Computed values

Q: What does r²SCAN+D3(BJ) give for a freestanding sheet of monoclinic Ga₆Te₂Se₃S [Cm] (1 layer thick) (remark: doubtful)?
A: The VBM depth below vacuum is 5.74 eV.

Q: What does HSE03 give for a freestanding sheet of monoclinic Bi₃SbGa₂Te₉ [Cm] (thickness of 2 layers) (remark: doubtful)?
A: The VBM depth below vacuum is 5.14 eV.

Q: What does SCAN+rVV10 give for the (010) facet of monoclinic InNbO₄ [P2/c] (slab thickness = 5.8 Å)?
A: The VBM depth below vacuum is 7.50 eV.

Q: What does LDA give for the (110) facet of cubic Cs₂NaTiF₆ [Fm3̄m] (slab thickness = 9.3 Å)?
A: The VBM depth below vacuum is 2.19 eV.

Q: What does HISS give for the (110) facet of monoclinic Ta₂SnO₆ [C2/m] (slab thickness = 10.6 Å)?
A: The VBM depth below vacuum is 8.26 eV.

When PbTe (Fm-3m) is measured, the ionisation energy is 5 eV (photoemission threshold).
Task: estimate the r2SCAN result for the (11-20) surface of PbTe [P63/mmc] (9.0 Å film).
Answer: VBM depth below vacuum 4.70 eV

Q: What does HSEsol give for a neutral Hf vacancy (site 3 of 3) in a sheet of Hf3ZrS2Se6 (36-atom cell) (remark: doubtful)?
A: The VBM depth below vacuum is 6.55 eV.

Q: What does r²SCAN+D3(BJ) give for a freestanding sheet of rhombohedral HfS₂ [R3̄m] (thickness of 2 layers)?
A: The VBM depth below vacuum is 6.69 eV.

Q: What does HSE06 give for the (100) facet of tetragonal KNaLaNbO₅ [P4/nmm] (slab thickness = 8.6 Å)?
A: The VBM depth below vacuum is 5.06 eV.

Task: estimate the r²SCAN+rVV10 result for a freestanding sheet of monoclinic CoAlCl₆ [C2] (thickness of 3 layers).
Answer: VBM depth below vacuum 7.47 eV

Task: estimate the PBEsol result for the (100) facet of orthorhombic Ga₂AlN₂P [Imm2] (slab thickness = 10.2 Å).
Answer: VBM depth below vacuum 5.48 eV

Task: estimate the r²SCAN+SOC result for the (110) facet of tetragonal CaSn₂S₃ [I4/mmm] (slab thickness = 5.7 Å).
Answer: VBM depth below vacuum 4.44 eV